Calculated properties

Q: What does r²SCAN+rVV10 give for the (01-1) surface of (C2H6)(CH4)(HCl)2(PCl2F) [P1]?
A: The surface energy per unit area is 0.07 J m⁻².

Task: estimate the r²SCAN+rVV10 result for the (011) face of K$_{3}$TeSeSCl [Pm, No. 6].
Answer: surface energy per unit area 0.29 J m⁻²

Q: What does DFT (r2SCAN) give for the (001) surface of In16O17 [I-4m2] (remark: may be polar)?
A: The surface energy per unit area is 1.23 J m⁻².

Task: estimate the DFT (r2SCAN) result for the (010) surface of Cs2WO4 [Pnma].
Answer: surface energy per unit area 0.23 J m⁻²

Task: estimate the DFT (r2SCAN) result for the (0001) face of Sc$_{5}$Ge$_{3}$ [P6$_{3}$/mcm, No. 193].
Answer: surface energy per unit area 1.36 J m⁻²

Task: estimate the DFT (r2SCAN) result for the (101) face of In$_{5}$S$_{7}$ [C2/m, No. 12].
Answer: surface energy per unit area 0.21 J m⁻²

Q: What does r²SCAN+rVV10 give for the (100) face of tetrafluoromethane [I-43m, No. 217]?
A: The surface energy per unit area is 0.08 J m⁻².

Q: What does DFT (r2SCAN) give for the (001) face of TbReCo [Imma, No. 74]?
A: The surface energy per unit area is 2.11 J m⁻².

Task: estimate the DFT (r2SCAN) result for the (100) face of lithium tetrafluoroberyllate [Cmcm, No. 63].
Answer: surface energy per unit area 0.40 J m⁻²

Q: What does DFT (r2SCAN) give for the (11-22) face of Mg$_{2}$TiO$_{3}$ [P31m, No. 157]?
A: The surface energy per unit area is 1.02 J m⁻².

Task: estimate the DFT (r2SCAN) result for the (102) surface of Ag2AlBSe4 [I-4].
Answer: surface energy per unit area 0.37 J m⁻²

Task: estimate the DFT (r2SCAN) result for the (-211) surface of K3Pb5ThF17 [P1].
Answer: surface energy per unit area 0.37 J m⁻²

Task: estimate the DFT (r2SCAN) result for the (211) face of FeB-type hafnium monoboride.
Answer: surface energy per unit area 2.74 J m⁻²

Q: What does DFT (r2SCAN) give for the (210) face of Hf$_{6}$InSb [Pm-3, No. 200]?
A: The surface energy per unit area is 1.74 J m⁻².

Q: What does r²SCAN+rVV10 give for the (0001) face of Li$_{5}$Au$_{5}$Sb [P3m1, No. 156]?
A: The surface energy per unit area is 0.71 J m⁻².

Q: What does DFT (r2SCAN) give for the (001) face of ZnBi$_{2}$ [P4$_{1}$2$_{1}$2, No. 92]?
A: The surface energy per unit area is 0.23 J m⁻².